Simulation summary

Calculations on EtOH adsorbed on Ru(0001), with a quarter layer of O in hcp hollows (2×2) (0.99 intact molecules per nm²) with rev-vdW-DF2 (remark: not checked against measurements) yield an adsorbate binding energy E_b (more negative = stronger binding) of -1.04 eV. With GGA-PBEsol, we obtain for a cell of 8 TiO₂ units in the α-PbO₂ structure with 1 Ti exchanged for B and 1 O for F (fully optimized lattice, most stable atomic arrangement found) (remark: the same calculation in r2SCAN+rVV10 missed its lab check; these methods wrongly put other TiO2 phases below rutile; the α-PbO2-type cell's phonons weren't tested) a ΔE_tot w.r.t. the rutile-type phase of 9.8 meV per formula unit. With harmonic transition-state theory on r²SCAN+rVV10//rev-vdW-DF2, we obtain for the reaction CH2OH* → CH2* + OH* on Si-terminated NbSi2(10-12) (remark: the same calculation in rev-vdW-DF2 missed its lab check on barriers) a log₁₀ of the forward rate constant k_f (s⁻¹) at 200 °C of 5.6, a log₁₀ of the forward rate constant k_f (s⁻¹) at 300 °C of 7.0, a log₁₀ of the forward rate constant k_f (s⁻¹) at 400 °C of 8.0 and a log10 of the reverse rate constant in s⁻¹ at 300 °C, per site at unit coverages of -7.7. With r²SCAN on r²SCAN+rVV10 geometries, we obtain for a surface Si atom (bonded to 3 N, and to N of the adsorbate; 1.3 Å below the adsorbate-free surface's top heavy atom) beside intact adsorbed Zr(NMe2)4 on a-Si₃N₄ surface at coverages of 4.3 nm⁻² for NH₂ and 4.3 nm⁻² for NH (coverage 0.86 × 10¹⁴ cm⁻²) (remark: one small patch, and a learned potential made the glass; the surface is metastable, as it has a lower form; partly dissociated, with a bond stretched by over 18%; a bond of the surface opens) a net Bader charge of the silicon atom in the ground state of 3.06 e and a q_Bader(Si) with the core hole (hole charge included) of 2.96 e. With r²SCAN, we obtain for the 10 non-hydroxyl O atoms (those within 4 Å of the defect) at interstitial H (charge -1; as a hydroxyl; nearest metals Zn at 2.3 Å, Zn at 2.6 Å, Zn at 2.6 Å, Zn at 2.6 Å and Zn at 2.7 Å) in amorphous indium-zinc oxide (1:2 In:Zn) (remark: not checked against measurements; a learned potential made the glass; it may ionize in a larger cell; metals trap two of the electrons, and in HSE06 such forms are almost never as stable as charge +1; without the cell's charged background, about 0.2 eV higher per unit of positive charge) an initial-state ⟨E_B(defect) − E_B(no defect)⟩ for the O 1s level of the same atoms of -0.03 eV. Calculations on wurtzite GaN with La on 8.33% of the cation sites ((0001) film at -2% biaxial strain, one quasi-random Ga44La4N48 cell, lowest unconstrained path found for polarization reversal in 48 formula units) with GGA-PBEsol (remark: not checked against measurements) yield a polarisation switching barrier of 87.4 meV per formula unit. Calculations on an O atom occupying an As lattice site paired with a Ga monovacancy in zinc-blende gallium(III) arsenide (F4̄3m, cubic) (charge 0, spin 1, about Cs symmetry, nucleus: As with 3 Ga at 2.44 to 2.47 Å, 3.61 Å from the atom with the most spin) with HSE (remark: the isotropic part lacks core polarization; in a test radical the isotropic part was over 25% off the all-electron value) yield an arsenic-75 hyperfine tensor eigenvalue with the smallest absolute value of 200 MHz, a ⁷⁵As principal hyperfine coupling constant of intermediate magnitude of 203 MHz and a largest-magnitude principal value of the ⁷⁵As hyperfine tensor of 380 MHz. With ωB97M-V//r²SCAN+rVV10, we obtain for Ta(NtBu)(NEt2)3 adsorbed on fluorinated monoclinic ZrO2(-111), with 18.0 F per nm² (0.56 intact molecules per nm²) (remark: not checked against measurements; the surface is metastable, as it has a lower form; a bond of the surface opens) an adsorbate binding energy E_b (more negative = stronger binding) of -1.71 eV. Calculations on the gas-phase reaction Al(C2H5)3 → AlH(C2H5)2 + C2H4 with CCSD(T)//PBE0-D3(BJ) (remark: the same calculation in ωB97M-V missed its lab check) yield a ΔH_r(T = 298 K) of 115.4 kJ mol⁻¹. With HISS, we obtain for an N vacancy near the interface of pseudomorphic Al0.25Ga0.75N on GaN(0001) (6.1 Å into the Al0.25Ga0.75N from interface 1, the Ga face, (0001), of GaN against Al0.25Ga0.75N, at a site bonded to 1 Al + 3 Ga) (remark: one site in one model; the same calculation in HSE06 missed its lab check) a disproportionation energy U_eff for 2 D^q → D^(q+1) + D^(q−1), q = +2 of -0.05 eV, a disproportionation energy U_eff for 2 D^q → D^(q+1) + D^(q−1), q = +1 of 2.75 eV and a disproportionation energy U_eff for 2 D^q → D^(q+1) + D^(q−1), q = 0 of 0.18 eV. Calculations on Nb(SH)₅ → Nb(SH)₄ + SH (gas phase) with ωB97M-V//ωB97X-D3(BJ) (remark: not checked against measurements) yield a bond dissociation energy D_0 of 1.84 eV. With ωB97M-V/SMD//B3LYP-D4 with no outer waters, we obtain for aqueous [In(C6H5O7)(OH)(H2O)2]⁻ (distorted octahedral, singlet, ligand bound by 1 alcohol OH and 2 carboxyl O, protonated at coordinated alcohol O; ligand, in any protonation state: citrate) an ε_HOMO of -9.740 eV, a LUMO energy (may be a diffuse state) of 0.308 eV, a continuum solvation energy of -443.2 kJ mol⁻¹ and a total dipole moment (COM origin) of 22.15 D. With r²SCAN, we obtain for an O atom (bonded to 2 In, 1 Ga and 1 Zn; 3.24 Å from the defect) at an O vacancy holding one H (charge +1; as H on metal; the missing O was bonded to 3 In and 1 Zn; nearest metals Zn at 2.0 Å, In at 2.0 Å, In at 2.7 Å, In at 3.1 Å and Ga at 3.3 Å) in amorphous InGaZnO4 (cooled at 3 K/ps) (remark: not checked against measurements; a learned potential made the glass; without the cell's charged background, about 0.2 eV higher per unit of positive charge; with the core hole its sign may differ) an O 1s XPS binding energy shift (initial-state approximation) referenced to the mean of all O sites in the defect-free film of 0.06 eV and an initial-state oxygen 1s core-electron binding energy minus that of the same atom without the defect of 0.00 eV. Calculations on the aqueous cleavage of the Si-H bond of Si(BH3⁻)(SiH3)(OH)-H (a cluster model of silicon with boron) by water (3 further explicit waters, in pure water, direct path with no adduct) with ωB97M-V/SMD//B3LYP-D4 (remark: this method missed its lab check; the change with temperature is unreliable) yield a maximum Gibbs energy rise from the reactants or any minimum to a later transition state at 80 °C of 157.7 kJ mol⁻¹, a decadic logarithm of the Eyring–Polanyi rate per bond in s⁻¹ at 80 °C in neat water of -10.5, a maximum Gibbs energy rise from the reactants or any minimum to a later transition state at 160 °C of 172.1 kJ mol⁻¹ and a decadic logarithm of the Eyring–Polanyi rate per bond in s⁻¹ at 160 °C in neat water of -7.8. With r²SCAN+rVV10 with spin–orbit coupling, we obtain for a vacancy of Se beside a vacancy of Se across the layer in free-standing monolayer 2H-MoSe2 (remark: such values missed their lab check) a (0/−) acceptor level above the valence band of 1.21 eV, a (0/−) acceptor level below the conduction band of 0.25 eV and an absolute (0/-1) transition level (vacuum level = 0) of -4.27 eV. With RPBE, we obtain for NiAs-type platinum monobismuthide (remark: not checked against measurements) a squared Drude plasma frequency (ħω_p)² along a of 51.5 eV² and a c-axis Drude plasma energy squared of 38.1 eV². Calculations on the gas-phase reaction SiH3I → SiH2I + H with r²SCAN-D4//PBE0-D3(BJ) (remark: not checked against measurements) yield a ΔH_r(T = 298 K) of 355.5 kJ mol⁻¹. With GGA-PBEsol, we obtain for P42/nmc-phase HfO₂ whose cation sites are 6.25% Sc and whose O sites are 1.56% vacant, the vacancies compensating the dopant (+2% biaxial strain relative to the polar phase's (111) plane, lowest-energy orientation for this phase, one Hf₃₀Sc₂O₆₃ SQS cell) (remark: not checked against measurements; the tetragonal cell is distorted, and is tetragonal only on average) a calculated E_g (counting any defect levels) of 4.04 eV. With r²SCAN + Boltzmann transport with a constant relaxation time, we obtain for Mo3S4 (R-3) (r2SCAN structure) (remark: this method missed its lab check on Hall coefficients for a constant mean free path; the mean Hall coefficient's sign depends on the scattering that is assumed) an ordinary R_H at 295 K (H ∥ a, low-field limit, negative if electron-like) of -2.89 ×10⁻¹⁰ m³/C, a low-field ordinary R_H (295 K, H ∥ c) of 12.2 ×10⁻¹⁰ m³/C and an orientationally averaged weak-field ordinary Hall coefficient at 295 K of 2.13 ×10⁻¹⁰ m³/C. With GGA-PBEsol, we obtain for the band of the wag of SiH2 bonded to two Si (mixed with the bend of SiH bonded to Cl and two Si; one mode per cell) at the reacting site before the step Cl* + H* → HCl(g) (with both atoms from the first of two neighbouring top atoms that aren't dimerised (SiH-Cl and SiH-H); each site atom also has an outer H) on Si(001)-2×1 with all other surface sites capped by H (supercell cross-section 2.4 nm²) a harmonic frequency ω of 617 cm^-1. Calculations on Hf on Se's site in free-standing monolayer 2H-WSe2 with rev-vdW-DF2 yield a thermodynamically stable charge state with the Fermi level at mid-gap of 0.00 e. Calculations on an N atom (bonded to 3 C; one of 2 alike) of intact adsorbed 1,3-dimethylimidazol-2-ylidene on amorphous SiO2 with 4.1 Si-CH3 per nm² (coverage 0.69 per nm²) with r²SCAN ΔSCF on r²SCAN+rVV10 geometries (remark: not checked against measurements; one small patch, and a learned potential made the glass) yield a core-level N 1s binding-energy shift (relative to N bonded to 3 C in gaseous IMe) of 0.74 eV, an initial-state part of the N 1s shift (relative to N bonded to 3 C in gaseous IMe) of 1.71 eV and a final-state (screening) part of the N 1s shift (relative to N bonded to 3 C in gaseous IMe) of -0.97 eV. With HISS, we obtain for nitrogen vacancy near the Si₃N₄/Si(111) interface (a-Si₃N₄ side, 2.2 Å from interface 2, site with 3 Si nearest neighbors) (remark: one site in one model; the same calculation in HSE06 missed its lab check) a disproportionation energy U_eff for 2 D^q → D^(q+1) + D^(q−1), q = 0 of -1.55 eV. With optB88-vdW//rev-vdW-DF2, we obtain for tantalum disilicide(101̄2) (P6₄22, hexagonal) (outer planes as cut: Si/TaSi/Ta/TaSi at depths of 0.0/0.4/0.8/1.3 Å) (remark: not checked against measurements) a surface energy γ (at mid-range chemical potentials) of 2.54 J/m². Calculations on Al₁₃Rh₄ (C2/m, monoclinic) with RPBE//rev-vdW-DF2 yield a heat of formation of -0.60 eV/atom. With transition-state theory on r²SCAN+rVV10, we obtain for the reaction Mo(MeCp)(CO)2(NO) → O* + C8H7MoNO2* (Mo(MeCp)(CO)2(NO) = dicarbonyl(methylcyclopentadienyl)(nitrosyl)molybdenum) at a full inhibitor layer of butanethiol (bound by BuSH → C4H9S* + ½ H2; 5.9 per nm²) on bare Mo(110) surface (1.54 nm² surface unit cell, gas-phase pressure of 10 Pa) (remark: not checked against measurements; from a constrained structure, not a true saddle; the top may be a constrained point on the way into the layer; with estimated vibrations) an Arrhenius E_a of the reaction from the adsorbed state at 250 °C of 3.71 eV, a log10 A (s⁻¹), reaction from the adsorbed state, 250 °C of 10.0, a log10 k_fwd (k_fwd in s⁻¹, adsorbed reactant) at 250 °C of -25.7 and a log10 of the reaction probability per impingement at T = 250 °C of -40.3. Calculations on the etch step CF4(g) → CF3 (on 1 Ir and 1 O) + F (on 1 Ir) (CF4 breaking its C-F bond) on bare IrO2(110) (1.20 nm² cell) with RPBE//r²SCAN+rVV10 (remark: not checked against measurements; a structure isn't fully relaxed; its electronic state is in doubt) yield a reverse barrier of 2.67 eV. Calculations on an O atom (neighbours Ga at 1.87 Å (which has 3 O), Ga at 1.90 Å (5 O), Ga at 1.96 Å (5 O); 3.82 Å from the defect) at an O vacancy holding one H (charge -1; as H on metal; the missing O was bonded to 1 In and 2 Ga; nearest metals Ga at 2.0 Å, In at 2.1 Å, Ga at 2.2 Å, Ga at 2.6 Å and Ga at 3.4 Å) in amorphous indium gallium zinc oxide with an atomic ratio of In:Ga:Zn = 2:3:1 with LAK ΔSCF on r²SCAN geometries (remark: not checked against measurements; a learned potential made the glass; it may ionize in a larger cell; metals trap two of the electrons, and in HSE06 such forms are almost never as stable as charge +1; without the cell's charged background, about 0.2 eV higher per unit of positive charge) yield an O 1s chemical shift in binding energy, referenced to the average of all O sites in the defect-free film of -0.60 eV. With rev-vdW-DF2, we obtain for H2 adsorbed on Ir(111) precovered with 23.3 B per nm² (1.03 nm² cell) (remark: the search may have missed a lower arrangement of the layer) a d(H–H) in the adsorbate of 0.75 Å. Calculations on interstitial Cu in zinc-blende ZnS (F-43m) (in the lowest form on its migration path) with HSE (remark: not checked against measurements) yield a relaxation volume for q = +1, E_F at the VBM of 12.2 Å³ and a relaxation volume in charge state +1 with the Fermi level at the conduction band minimum of 22.3 Å³. With PBEsol + Boltzmann transport with a constant relaxation time, we obtain for HgCa₂ (Pnma, orthorhombic) (r2SCAN-relaxed structure, b < a < c) (remark: the same calculation in r2SCAN missed its lab check on Hall coefficients for a constant mean free path; so anisotropic that a polycrystal's value can lie far from the mean) an ordinary R_H at 295 K (H ∥ a, low-field limit, negative if electron-like) of -7.46 ×10⁻¹⁰ m³/C, an ordinary low-field Hall coefficient R_H for B ∥ b at 295 K (negative for electrons) of -11.0 ×10⁻¹⁰ m³/C, a low-field ordinary R_H (295 K, H ∥ c) of -6.59 ×10⁻¹⁰ m³/C and an orientationally averaged weak-field ordinary Hall coefficient at 295 K of -8.35 ×10⁻¹⁰ m³/C. With r²SCAN, we obtain for one extra Ir atom in 7% F fluorosilicate glass (SiOF) (charge: 0, configurational average over supercells) (remark: the glass is a bond-switching model) a Bader charge of Ir at the highest-energy point of the migration path of -0.08 e, a saddle-point net spin moment for migration of 1 μB, a nearest-neighbor distance of Ir at the transition state of migration of 2.02 Å and a glass strain energy at the top of the migration barrier of 3.24 eV.